Computed values

formula, symmetry, system, theory, result
RuPt12Pd3, P4/mmm, "Ag substituting for Pt (site 4 of 5), 1 in 24", PBEsol, "near-Fermi-level density of states (DOS, window half-width ≈ 0.4 eV) 1.438 states/eV per atom"
Sn14SiC, I-42m, -, r2SCAN, density 5.636 g/cc; ⟨dNN⟩ 2.649 Å; a 6.294 Å; c-axis lattice parameter 25.32 Å; mean Si–neighbor distance (4 nearest neighbors) 2.763 Å; mean C–neighbor distance (4 nearest neighbors) 2.314 Å
Co-Ni compound CoNi5, Cmmm, "Pd incorporated on the Ni sublattice (site 2 of 3), 1/30 substitution", PET-OMat-S (machine-learned potential), ΔE_sub 0.24 eV
HfSnPtS6 (hafnium tin platinum sulfide), P312, "freestanding sheet, 4L", r2SCAN+rVV10, energy of cleavage 0.28 J m-2